DFT results

## In$_{4}$O$_{12}$Sn$_{3}$ in P1, antimony substituting for tin ($\mathrm{Sb_{Sn}}$), Wyckoff site 1a, x = 0.4, y = 0.69, z = 0.86
r2SCAN with HSE06 band edges results
remark: further charges may be stable; Its formation energy is below zero at every Fermi level, so either the crystal takes up this defect in bulk, or a competing phase that would limit it isn't listed
(0/+) donor level above the valence band: 2.74 eV
(0/+) donor level below the conduction band: 0.01 eV

## Lu2Ti2O7 in C2/m, (111) surface, ending in O over O and Lu, from the bulk band edges
HSE06 results
electron affinity: 1.9 eV

## calcium ferrite (CaFe$_{2}$O$_{4}$), (001) surface, terminated by O over O and Ca, from the bulk band edges
HSE06 results
E$_{vac}$ − E$_{VBM}$: 6.5 eV

## O$_{6}$Si$_{2}$Zr in C2/c, hydrogen interstitial defect ($\mathrm{H_{i}}$), growth conditions giving the lowest defect formation energy
r2SCAN with HSE06 band edges results
remark: further charges may be stable
formation energy in the +1 charge state with the Fermi level at the valence band maximum: -2.36 eV
formation energy in the -1 charge state with the Fermi level at the valence band maximum: 7.14 eV

## BeCu$_{2}$GeS$_{4}$(101) slab in I$\bar{4}$2m, terminated by half a layer of Be over S, from the bulk band edges
r2SCAN results
electron affinity: 4.8 eV

## In2MoO4(TeO3)2 in P21/c, Pr on In's site, site 4e at 0.03 0.21 0.19
r2SCAN+rVV10 with HSE06 band edges results
remark: 4f levels left out
(0/2+) transition level above the valence band: 1.34 eV
(0/2+) transition level below the conduction band: 2.58 eV

## Hf$_{x}$Nb$_{1-x}$O$_{2}$ (x = 0.75) in P2$_{1}$/c, random solid solution
r2SCAN results
mean absolute spin magnetic moment within Nb atomic spheres: 0.43 μB

## La$_{6}$P$_{3}$S$_{2}$Se(11$\bar{2}$) slab in C2/m, terminated by La6P3S2Se over La6P3S2Se
r2SCAN+rVV10 results
work function φ: 2.5 eV

## Rb3AuGe4 in Pmmn, P on Ge's site, site 4f at 0.55 0.25 0.56
DD-RSH-CAM results
remark: further charges may be stable
(0/+) donor level above the valence band: 1.46 eV
(0/+) donor level below the conduction band: 0.06 eV

## Al0.75Mo0.25P in F-43m, random alloy
r2SCAN results
mean atomic volume: 20 Å^3/atom

## SrMgZnF6 in P-31c, self-trapped hole
r2SCAN results
polaron self-trapping energy: 1.64 eV
level position above the VBM: 3.51 eV
lattice distortion energy: 1.87 eV
hopping barrier: 0.64 eV

## Ru$_{2}$Te$_{2}$Y$_{7}$(010) slab in Imm2, terminated by half a layer of YTe$_{2}$ over Y
r2SCAN results
site-projected magnetic moment of the outermost Y atoms: 0.23 μB

## baddeleyite (O$_{2}$Zr), vacancy-hydrogen pair ($\mathrm{V_{Zr}}$–$\mathrm{H_{i}}$)
r2SCAN results
remark: v_Zr can rearrange into a lower defect
E$_{b}$ for ($\mathrm{V_{Zr}}$–$\mathrm{H_{i}}$)′′′ formed from $\mathrm{V_{Zr}}$′′′′ + $\mathrm{H_{i}}^{•}$ (isolated defects minus complex): 2.29 eV

## Sc$_{5}$Se$_{8}$(20$\bar{1}$) slab in C2/m, terminated by half a layer of Sc over 3 Se
r2SCAN+rVV10 results
work function φ: 4.9 eV

## monoclinic HfO$_{2}$ in P2$_{1}$/c, manganese interstitial defect ($\mathrm{Mn_{i}}$)
r2SCAN with HSE06 band edges results
remark: further charges may be stable
(3+/4+) transition level above the valence band: 0.47 eV
(3+/4+) transition level below the conduction band: 5.21 eV
(2+/3+) triple donor level above the valence band: 2.16 eV
(2+/3+) triple donor level below the conduction band: 3.53 eV
(+/2+) double donor level above the valence band: 3.91 eV
(+/2+) double donor level below the conduction band: 1.78 eV

## N$_{4}$SiSnZn$_{2}$ in Pmn2$_{1}$, vacancy on the nitrogen sublattice ($\mathrm{V_{N}}$), Wyckoff 2a, (x, y, z) = (0, 0.68, 0.33), μ$_{i}$ fixed by the compound's decomposition products
r2SCAN with HSE06 band edges results
defect formation energy with E$_{F}$ halfway between the VBM and CBM: 1.73 eV